Simulation summary

compound, symmetry, theory, remark, result, experiment
N3Ru2Ta4, C2/m, MACE-MPA-0 (machine-learned potential), without LO-TO splitting, highest zone-center phonon 509 cm⁻¹, -
Nb, -, DFT-r2SCAN, -, density of states within about 0.2 eV of the Fermi level 1.442 states/eV per atom; mean Fermi velocity 5.876 10⁵ m/s; shear modulus (Hill average) 28.49 GPa; Young's modulus (Hill average) 81.14 GPa; elastic constant C11 257.0 GPa; elastic constant C12 138.8 GPa, "shear modulus = 37.5 GPa (bcc, polycrystal, 298 K, commercial purity), Young's modulus = 103 GPa (wire), C11 = 247.4 GPa (bcc, single crystal, ultrasonic), C12 = 135 GPa (single crystal, 300 K)"